## Sn$_4$SiGe$_3$ (P3m1), +1.2% shear deformation between [0001] and [11$\bar{2}$0]
GGA-PBE results
average nearest-neighbor distance: 2.615 Å
smallest first-neighbour distance of tin: 2.649 Å
d$_{max}$ from Sn to its first coordination shell: 2.862 Å

## MnNbCl$_6$ (P$\bar{3}$1m)
rev-vdW-DF2 results
total magnetic moment per atom: 0.5 μB/atom

## CaSn (Cmcm), -1% uniaxial strain parallel to [001]
WC results
average volume per atom: 29 Å3/atom

## AgGaZr$_2$O$_6$ (P4/mmm)
GGA-PBEsol results
mass density: 5.699 g/cc
average nearest-neighbor distance: 2.179 Å
cell parameter a: 4.024 Å
lattice constant c: 8.206 Å
average Zr-site bond length (6 nearest neighbors): 2.050 Å